Calculated properties

amorphous Si40Al30P30 oxide by r²SCAN+rVV10 (remark: a learned potential made the glass) -> high-frequency dielectric constant 2.29, relative permittivity ε_r (static) 4.53
(TiO2)0.88(ZrO2)0.12 glass by r²SCAN+rVV10 (remark: a learned potential made the glass) -> high-frequency dielectric constant 5.53, relative permittivity ε_r (static) 31.4
Ge32Si33Te35 glass by r²SCAN+rVV10 (remark: a learned potential made the glass) -> high-frequency dielectric constant 15.6, relative permittivity ε_r (static) 22.4
Si0.86Zr0.14O0.687N0.875 glass by r²SCAN+rVV10 (remark: a learned potential made the glass) -> high-frequency dielectric constant 3.64, relative permittivity ε_r (static) 8.21
Hf0.7Lu0.3O0.74N0.74 glass by r²SCAN+rVV10 (remark: a learned potential made the glass) -> high-frequency dielectric constant 5.84, relative permittivity ε_r (static) 24.1
54.3SnO2·37ZnO·8.7Al2O3 glass by r²SCAN+rVV10 (remark: a learned potential made the glass) -> high-frequency dielectric constant 4.03, relative permittivity ε_r (static) 14.9
amorphous Ge40S33Te27 by r²SCAN+rVV10 (remark: a learned potential made the glass) -> high-frequency dielectric constant 9.95, relative permittivity ε_r (static) 15.8
Sn15Si46Te39 glass by r²SCAN+rVV10 (remark: a learned potential made the glass) -> high-frequency dielectric constant 14.4, relative permittivity ε_r (static) 21.9
70HfO2·30SrO glass by r²SCAN+rVV10 (remark: a learned potential made the glass) -> high-frequency dielectric constant 3.85, relative permittivity ε_r (static) 17.5
68.9SiO2·11.1P2O5·20ZnO glass by r²SCAN+rVV10 (remark: a learned potential made the glass) -> high-frequency dielectric constant 2.31, relative permittivity ε_r (static) 5.05
Al0.65Si0.35O1.26N0.277 glass by r²SCAN+rVV10 (remark: a learned potential made the glass) -> high-frequency dielectric constant 2.94, relative permittivity ε_r (static) 8.95
29.7Y2O3·31.9SiO2·15.2Lu2O3·23.2HfO2 glass by r²SCAN+rVV10 (remark: a learned potential made the glass) -> high-frequency dielectric constant 3.55, relative permittivity ε_r (static) 14.4